We ran transition-state theory on optB88-vdW//r²SCAN+rVV10 on the reaction [C5H7O2]* + Mo(C6H6)2 → [C5H7O2]Mo(C6H6)* + C6H6 at a full inhibitor layer of acetylacetone (enol) (bound by Hacac → C5H7O2* + ½ H2; 3.4 per nm²) on bare TiN(100) (1.78 nm² cell, gas at 10 Pa) (remark: not checked against measurements; a higher saddle may lie on the way; a spectator ligand has slipped on or left its metal; an unconfirmed saddle; its electronic state is in doubt; with estimated vibrations) and found that its Arrhenius activation energy referenced to the adsorbed state at 250 °C is 3.90 eV and its log10(k/s⁻¹) from the adsorbed state at 250 °C is -24.9.

When TiBr<sub>4</sub>* → TiBr<sub>3</sub>* + Br* on the Al-terminated Al<sub>3</sub>Ti(110) surface is calculated with harmonic transition-state theory on rev-vdW-DF2 (remark: this method missed its lab check on barriers; the program warned about an electronic state; no saddle was found on the path), the base-10 logarithm of the forward reaction rate constant in s⁻¹ at 200 °C is 10.8, the base-10 logarithm of the forward reaction rate constant in s⁻¹ at 300 °C is 11.4, the base-10 logarithm of the forward reaction rate constant in s⁻¹ at 400 °C is 11.9 and the log10 of the reverse rate coefficient in s⁻¹ per surface site at 300 °C, for unit coverages of the reacting species is 12.2.

We ran harmonic transition-state theory on optB88-vdW//rev-vdW-DF2 on the reaction Al(CH3)ClI* → Al(CH3)I* + Cl* on Al-terminated θ-CuAl2(001) (remark: the same calculation in rev-vdW-DF2 missed its lab check on barriers) and found that its base-10 logarithm of the forward reaction rate constant in s⁻¹ at 200 °C is 9.3, its base-10 logarithm of the forward reaction rate constant in s⁻¹ at 300 °C is 10.0, its base-10 logarithm of the forward reaction rate constant in s⁻¹ at 400 °C is 10.5, its log10 of the reverse rate coefficient in s⁻¹ per surface site at 300 °C, for unit coverages of the reacting species is 10.1 and its log₁₀ of the surface reaction probability per collision from the gas phase at 300 °C is 0.0.

We ran ωB97M-V/SMD//B3LYP-D4 with 12 explicit outer waters and a learned potential's vibrations on the aqueous conversion of [Sr(C2H3O2)(H2O)8]⁺ (capped square antiprismatic, singlet, ligand bound by 1 carboxyl O) to [Sr(C2H3O2)(H2O)6]⁺ (dodecahedral, singlet, ligand bound by 2 carboxyl O) (balanced by liquid water; ligand, in any protonation state: acetate) (remark: not checked against measurements; unsure by about 10 kJ/mol) and found that its standard free energy change ΔG° at 25 °C is 16.0 kJ mol⁻¹.

When a Cl atom (bonded to Al, and to Al of the surface) of intact adsorbed AlMe2Cl on bare, unpassivated amorphous Al<sub>2</sub>O<sub>3</sub> (surface concentration Γ = 0.90 nm⁻²) is calculated with PBEsol ΔSCF on r²SCAN+rVV10 geometries (remark: not checked against measurements; one small patch, and a learned potential made the glass; at best metastable, as a reacted form is lower), the core-level Cl 2p3/2 binding-energy shift (relative to Cl bonded to Al in gaseous AlMe2Cl) is 0.04 eV.

When the reaction Si-H + HBr → Si-Br + H2 of one molecule with one Si-H bond in hydrogenated amorphous silicon nitride (a-SiN:H, 20 at.% H, Si<sub>44</sub>N<sub>62</sub>H<sub>26</sub> supercell) (at one 1.48 Å bond picked for a low transition state, with the attacked Si bonded to H at 1.48, N at 1.72, N at 1.73 and N at 1.75 Å, and the leaving H to 1 Si, at the transition state) is calculated with r²SCAN+rVV10 (remark: the glass is a bond-switching model), the imaginary frequency ω<sub>i</sub> of the unstable mode in an otherwise rigid glass is 77 1/cm, the distance between the attacked Si and the leaving H is 2.62 angstrom, the separation between the Si under attack and the incoming molecule's Br is 3.61 angstrom, the internuclear distance r from the transferred H to the Br of the attacking molecule is 2.59 angstrom and the internuclear distance r between the leaving and transferred H atoms is 0.76 angstrom.

When an In atom (bonded to 5 O; to 4 O without the defect; 3.18 Å from the defect) at an O vacancy (charge +2; the missing O was bonded to 1 In and 3 Zn; nearest metals Zn at 1.8 Å, Zn at 2.4 Å, Zn at 2.5 Å, Zn at 2.9 Å and In at 3.2 Å) in amorphous In-Ga-Zn-O (In:Ga:Zn = 5:1:6) is calculated with HSE06 on r²SCAN geometries (remark: such values missed their lab check, which had only other elements; a learned potential made the glass), the indium-115 quadrupolar coupling C_Q is -190 MHz.

We ran r²SCAN-D4//ωB97X-D3(BJ) on the InCl<sub>3</sub>···SiCl<sub>3</sub> pre-reaction complex for gas-phase abstraction leading to InCl<sub>2</sub> + SiCl<sub>4</sub> (2S+1 = 2) (remark: not checked against measurements) and found that its enthalpy change from the free reactants at 298 K is -34.0 kJ mol⁻¹.

We ran r²SCAN on r²SCAN+rVV10 geometries on a free-standing (111) film of 2 cation layers cut from polar orthorhombic (Pca21) HfO2 (polar axis c, with 4 × (O replaced by 2 F) on each face per 45 Å² cell, faces named by its polarization as cut) (remark: not checked against measurements) and found that its energy of the uncleaved crystal above the bulk monoclinic phase (space group P21/c) is 61.7 meV per cation.

We ran PBEsol on wurtzite-structure GaN containing 12.5 at.% calcium and 12.5 at.% zirconium relative to total cations (zero external stress, random alloy modelled by one Ga<sub>36</sub>Ca<sub>6</sub>Zr<sub>6</sub>N<sub>48</sub> SQS, no domain walls) (remark: the same calculation in r2SCAN+rVV10 missed its lab check) and found that its piezoelectric strain coefficient d<sub>33</sub> is 9.9 pm/V, its piezoelectric strain coefficient d<sub>31</sub> is -4.1 pm/V, its piezoelectric strain coefficient d<sub>15</sub> is -4.0 pm/V and its d<sub>33,f</sub> with in-plane substrate clamping, along c is 6.16 pm/V.

When gaseous OsF (name: osmium monofluoride) is calculated with ωB97M-V//ωB97X-D3(BJ), the Os(6s) character of the hole left by vertical ionisation is 71 %, the Os(5d) character of the hole left by vertical ionisation is 28 % and the hole-orbital RMS radius (vertical ionisation) is 1.6 angstrom.

When an intermediate of the gas-phase reaction SiCl(CH3)3 + Si(CH3)(OSiH3)3 → Si(CH3)4 + SiCl(OSiH3)3 (singlet, whose only reacting bonds are the old Si-C and the new Si-C; second reactant: a molecular model of a methyl; surface modeled: a low-k organosilicate) is calculated with PBE0-D3(BJ)//ωB97X-D3(BJ) (remark: not checked against measurements), the enthalpy change from the free reactants at 298 K is 177.8 kJ mol⁻¹.

We ran r2SCAN on an O atom (neighbours Ga at 1.90 Å (which has 3 O), Ga at 1.91 Å (4 O), Zn at 2.17 Å (5 O), In at 2.19 Å (5 O); 2.96 Å from the defect) at an O vacancy (charge 0; the missing O was bonded to 1 In and 2 Ga; nearest metals Ga at 1.5 Å, Ga at 1.6 Å, In at 2.7 Å, Zn at 3.3 Å and In at 3.5 Å) in amorphous In-Ga-Zn-O (In:Ga:Zn = 1:3:2) (remark: not checked against measurements; a learned potential made the glass; with the core hole its sign may differ) and found that its initial-state contribution to the O 1s binding energy shift from the average over O atoms in the defect-free film is 0.40 eV and its initial-state oxygen 1s core-electron binding energy minus that of the same atom without the defect is -0.26 eV.

We ran binary-encounter-Bethe (BEB) theory on Hartree-Fock orbitals with an ωB97M-V threshold on gaseous Si(NMe2)2(OiPr) (name: bis(dimethylamido)(isopropoxo)silicon) (remark: not checked against measurements) and found that its total EI cross section (8 eV) is 0.255 Å², its total EI cross section (10 eV) is 0.678 Å², its total EI cross section (12 eV) is 1.44 Å², its total EI cross section (15 eV) is 3.33 Å², its total EI cross section (20 eV) is 8.92 Å² and its total EI cross section (30 eV) is 17.8 Å².

We ran HSE06 on r²SCAN geometries on an extra Pb atom in hydrogenated amorphous silicon carbonitride (SiCN:H) with 39% H (charge +2, Fermi level at mid-gap, mean over cells' lowest sites) (remark: not checked against measurements; the glass is a bond-switching model; the glass settled further in some cells) and found that its incorporation energy relative to an isolated Pb atom is 0.46 eV.

We ran RPBE//r²SCAN+rVV10 on the reaction CH3* → CH3(g) (desorption of a radical) at a surface N adatom on N-adatom-decorated GaN(0001)-(2×2) covered with H apart from the reacting site (adjacent Ga-H group, surface supercell of 1.05 nm²) (remark: not checked against measurements) and found that its E<sub>des</sub> is 3.55 eV.

We ran HSE06-D3(BJ)//r²SCAN+rVV10 on the etch step (*Si)SiI3 + HF(g) + H2O(g) → *SiH + H2O(g) + SiI3F(g) (HF breaking the last Si-Si back bond, with H2O as the proton's relay) on hydrogen-terminated silicon (111) with one Si-H bond per top-layer atom (A<sub>cell</sub> = 1.15 nm²) (remark: r2SCAN+rVV10 missed its lab check on barriers; the saddle covers only part of the step) and found that its ΔE‡ relative to the adsorbed reactants is 2.22 eV, its barrier height relative to the separated reactants is 1.44 eV and its E<sub>a</sub>,rev (from adsorbed products) is 2.46 eV.

We ran LAK with a full core hole on r²SCAN geometries on an O atom (of a hydroxyl; neighbours Ga at 1.95 Å (which has 4 O), Zn at 2.01 Å (4 O), In at 2.35 Å (5 O); H at 0.981 Å; 0.98 Å from the defect) at interstitial H (charge +1; as a hydroxyl; nearest metals Ga at 2.5 Å, Zn at 2.6 Å, Zn at 2.6 Å, Ga at 2.7 Å and In at 2.7 Å) in amorphous In-Ga-Zn-O (In:Ga:Zn = 1:1:2) (convolved with a 1 eV broadening function, energies calibrated on the observed peak of ZnO) (remark: not checked against measurements; a learned potential made the glass) and found that its X-ray absorption cross-section σ at O K-edge peak 1 of 2 is 1.23 Mb and its maximum cross-section σ<sub>max</sub> of O K-edge absorption peak 2 of 2 is 1.46 Mb.

When NiSi [Pnma] (MnP-type structure, axes b < a < c, in biaxial tension in (001), equal strains in the plane, free along its normal) is calculated with RPBE (remark: not well converged with the k-mesh, so an early peak may not be real), the mean in-plane true stress σ<sub>∥</sub> (biaxial ε = 12%) is 14.0 GPa, the mean in-plane true stress σ<sub>∥</sub> (biaxial ε = 12.7%) is 14.1 GPa, the mean in-plane true stress σ<sub>∥</sub> (biaxial ε = 13%) is 14.1 GPa, the mean in-plane true stress σ<sub>∥</sub> (biaxial ε = 13.5%) is 13.8 GPa and the mean in-plane true stress σ<sub>∥</sub> (biaxial ε = 14%) is 12.1 GPa.

We ran transition-state theory on r²SCAN+rVV10 on one H2 molecule in porous low-k organosilicate glass (SiCOH) with two methyl groups per three Si atoms (simulated as Si<sub>27</sub>C<sub>18</sub>O<sub>45</sub>H<sub>54</sub>) (closest guest–host pair H···H at 2.32 Å, in one cell's bottleneck centred 1.94 Å from the nearest atom of the glass without the guest) (remark: not checked against measurements; the glass is a bond-switching model; may be far too high, as there is hardly a barrier; one of the path's saddles is unconfirmed, so the barrier may be too low; uncertain by an order of magnitude or more; a real film may be far more permeable) and found that its log₁₀[P/(mol m⁻¹ s⁻¹ Pa⁻¹)] (that cell, dilute gas, 25 °C) is -13.1, its log₁₀[P/(mol m⁻¹ s⁻¹ Pa⁻¹)] (that cell, dilute gas, 200 °C) is -12.7 and its log₁₀[P/(mol m⁻¹ s⁻¹ Pa⁻¹)] (that cell, dilute gas, 400 °C) is -12.4.

When a (001)-oriented ferroelectric PbTiO<sub>3</sub> film (P4mm) sandwiched between short-circuited rhodium-terminated RhAl(001) electrodes (thickness 17 cation planes, terminated by PbO, RhAl in the CsCl structure strained to match the ferroelectric, abrupt junctions, single-domain state, plane 1 at the interface that P points away from) is calculated with r²SCAN+rVV10 (remark: not checked against measurements; the electrode is strained by up to 7.8%), the average Bader charge of the cations in cation plane 13 is 1.43 e, the average Bader charge of the cations in cation plane 14 is 2.29 e, the average Bader charge of the cations in cation plane 15 is 1.43 e, the average Bader charge of the cations in cation plane 16 is 2.29 e and the average Bader charge of the cations in cation plane 17 is 1.06 e.

When w-Al<sub>0.75</sub>Sc<sub>0.25</sub>N:Y with Y at 16.7% of cation sites ((0001) film, biaxial strain ε = -3%, one Al<sub>28</sub>Sc<sub>12</sub>Y<sub>8</sub>N<sub>48</sub> quasirandom cell, no domain walls) is calculated with r²SCAN+rVV10 (remark: not checked against measurements), the 33 component of the piezoelectric stress tensor e is 1.73 C/m2, the 31 component of the piezoelectric stress tensor e is -0.79 C/m2, the 15 component of the piezoelectric stress tensor e is -0.59 C/m2 and the effective piezoelectric stress coefficient e<sub>31</sub>,f of a clamped film is -1.72 C/m2.

We ran r2SCAN on copper [Fm-3m] ((111)[11-2] shear superimposed on a constant hydrostatic tensile stress of 2 GPa, other stress components relaxed, stress and strain relative to the hydrostatic state) and found that its Cu–Cu distance for the most elongated Cu–Cu neighbor pair under 0% shear strain is 2.537 angstrom, its Cu–Cu distance for the most elongated Cu–Cu neighbor pair under 1.4% shear strain is 2.552 angstrom, its Cu–Cu distance for the most elongated Cu–Cu neighbor pair under 3.5% shear strain is 2.574 angstrom, its Cu–Cu distance for the most elongated Cu–Cu neighbor pair under 7% shear strain is 2.612 angstrom, its Cu–Cu distance for the most elongated Cu–Cu neighbor pair under 10.5% shear strain is 2.651 angstrom and its Cu–Cu distance for the most elongated Cu–Cu neighbor pair under 11.4% shear strain is 2.661 angstrom.

We ran ωB97M-V//ωB97X-D3(BJ) on the gas-phase dissociation GaCl(NMe2)⁻ → Ga(NMe2) + Cl⁻ (remark: not checked against measurements) and found that its 0 K dissociation energy is 1.25 eV.